First-principles data

compound & space group & case & method & remark & result \\
\hline
GdFeNi4 & P-6m2 & (10-10) surface & DFT (r2SCAN) & on the GdNi side of (10−10), with the saddle 0.17 eV below the gas & dissociative adsorption barrier of gas-phase NH$_3$ (r2SCAN) 0.00 eV \\
AlCa$_2$Ge$_2$ (010) surface & Ibam, No. 72 & - & DFT (r2SCAN) & on (010), N next to Ca, H to Ca and Ge & dissociative adsorption barrier of gas-phase NH$_3$ (r2SCAN) 0.44 eV; E$_a$(NH$_3$* dissociation, r2SCAN) 1.27 eV; transition-state energy E$_{TS}$ for dissociative adsorption of NH$_3$ (r²SCAN) 0.443 eV \\
Mo$_{12}$GeSi$_3$ (001) surface & Pmmm, No. 47 & - & DFT (r2SCAN) & on the Mo2Ge side of (001), with the saddle 0.48 eV below the gas & dissociative adsorption barrier of gas-phase NH$_3$ (r2SCAN) 0.00 eV \\
full-Heusler GaTiCo$_2$ (110) surface & - & - & DFT (r2SCAN) & on (110), with the saddle 0.38 eV below the gas & dissociative adsorption barrier of gas-phase NH$_3$ (r2SCAN) 0.00 eV \\
InMoZr$_2$ (001) surface & P4/mmm, No. 123 & - & DFT (r2SCAN) & on the Zr side of (001), with the saddle 0.22 eV below the gas & dissociative adsorption barrier of gas-phase NH$_3$ (r2SCAN) 0.00 eV \\
Hf$_3$CN$_2$ (010) surface & Immm, No. 71 & - & DFT (r2SCAN) & on (010), with the saddle 0.05 eV below the gas & dissociative adsorption barrier of gas-phase NH$_3$ (r2SCAN) 0.00 eV \\
NbSc$_2$N$_3$ (110) surface & I4/mmm, No. 139 & - & DFT (r2SCAN) & on (110), with the saddle 0.12 eV below the gas & dissociative adsorption barrier of gas-phase NH$_3$ (r2SCAN) 0.00 eV \\
Heusler Ni2ZrIn & Fm-3m & (110) surface & DFT (r2SCAN) & on (110), with the saddle 0.40 eV below the gas & dissociative adsorption barrier of gas-phase NH$_3$ (r2SCAN) 0.00 eV \\
Pb$_4$Th$_5$ (10$\bar{1}$0) surface & P6$_3$/mcm, No. 193 & - & DFT (r2SCAN) & on (10−10), with the saddle 0.15 eV below the gas & dissociative adsorption barrier of gas-phase NH$_3$ (r2SCAN) 0.00 eV \\
Ca3AlO & Pm-3m & (100) surface & DFT (r2SCAN) & on the Ca2O side of (100), with the saddle 0.05 eV below the gas & dissociative adsorption barrier of gas-phase NH$_3$ (r2SCAN) 0.00 eV \\
Sc$_4$SeS$_2$ (10$\bar{1}$7) surface & R$\bar{3}$m, No. 166 & - & DFT (r2SCAN) & on (10−17), with the saddle 0.35 eV below the gas & dissociative adsorption barrier of gas-phase NH$_3$ (r2SCAN) 0.00 eV \\
half-Heusler SnCuMg (110) surface & - & - & DFT (r2SCAN) & on (110), N next to Cu and Mg, H to Mg and Sn & dissociative adsorption barrier of gas-phase NH$_3$ (r2SCAN) 0.36 eV; E$_a$(NH$_3$* dissociation, r2SCAN) 1.38 eV; transition-state energy E$_{TS}$ for dissociative adsorption of NH$_3$ (r²SCAN) 0.359 eV \\
Sn$_2$Zr (11$\bar{2}$1) surface & P6$_2$22, No. 180 & - & DFT (r2SCAN) & on (11−21), with the saddle 0.13 eV below the gas & dissociative adsorption barrier of gas-phase NH$_3$ (r2SCAN) 0.00 eV \\
Sc$_4$O (041) surface & Cmce, No. 64 & - & DFT (r2SCAN) & on (041), with the saddle 0.47 eV below the gas & dissociative adsorption barrier of gas-phase NH$_3$ (r2SCAN) 0.00 eV \\
Nb$_5$Ti$_5$Ge$_6$ (100) surface & Amm2, No. 38 & - & DFT (r2SCAN) & on the first side of (100), with the saddle 0.56 eV below the gas & dissociative adsorption barrier of gas-phase NH$_3$ (r2SCAN) 0.00 eV \\
Ba$_3$NaO (011) surface & Amm2, No. 38 & - & DFT (r2SCAN) & on the Ba side of (011), with the saddle 0.03 eV below the gas & dissociative adsorption barrier of gas-phase NH$_3$ (r2SCAN) 0.00 eV \\
Zr2Co2Ga & Immm & (001) surface & DFT (r2SCAN) & on (001), with the saddle 0.41 eV below the gas & dissociative adsorption barrier of gas-phase NH$_3$ (r2SCAN) 0.00 eV \\
CrB-type NbB (010) surface & Cmcm, No. 63 & - & DFT (r2SCAN) & on (010), with the saddle 0.66 eV below the gas & dissociative adsorption barrier of gas-phase NH$_3$ (r2SCAN) 0.00 eV \\
Ti$_4$GeSb$_2$ (110) surface & I4/mcm, No. 140 & - & DFT (r2SCAN) & on (110), with the saddle 0.37 eV below the gas & dissociative adsorption barrier of gas-phase NH$_3$ (r2SCAN) 0.00 eV \\
TiOF (100) surface & P2$_1$/c, No. 14 & - & DFT (r2SCAN) & on (100), next to Ti & dissociative adsorption barrier of gas-phase NH$_3$ (r2SCAN) 0.45 eV; E$_a$(NH$_3$* dissociation, r2SCAN) 1.60 eV; transition-state energy E$_{TS}$ for dissociative adsorption of NH$_3$ (r²SCAN) 0.454 eV; dissociative chemisorption energy of NH$_3$ with fragments on neighbouring sites at the r²SCAN level -0.50 eV \\
TlY$_3$ (100) surface & Pm$\bar{3}$m, No. 221 & - & DFT (r2SCAN) & on the YTl side of (100), with the saddle 0.08 eV below the gas & dissociative adsorption barrier of gas-phase NH$_3$ (r2SCAN) 0.00 eV \\
Zn$_2$MnBa$_2$As$_2$O$_2$ (105) surface & I4/mmm, No. 139 & - & DFT (r2SCAN) & on (105), with the saddle 0.42 eV below the gas & dissociative adsorption barrier of gas-phase NH$_3$ (r2SCAN) 0.00 eV \\
Ti$_4$InN$_3$ (0001) surface & P6$_3$/mmc, No. 194 & - & DFT (r2SCAN) & on (0001), N next to In and Ti, H to Ti & dissociative adsorption barrier of gas-phase NH$_3$ (r2SCAN) 0.49 eV; E$_a$(NH$_3$* dissociation, r2SCAN) 0.99 eV; transition-state energy E$_{TS}$ for dissociative adsorption of NH$_3$ (r²SCAN) 0.486 eV; dissociative chemisorption energy of NH$_3$ with fragments on neighbouring sites at the r²SCAN level -1.17 eV \\
La$_4$Sb$_2$O (001) surface & I4/mmm, No. 139 & - & DFT (r2SCAN) & on (001), N next to La, H to La and Sb & dissociative adsorption barrier of gas-phase NH$_3$ (r2SCAN) 0.51 eV; E$_a$(NH$_3$* dissociation, r2SCAN) 1.37 eV; transition-state energy E$_{TS}$ for dissociative adsorption of NH$_3$ (r²SCAN) 0.514 eV \\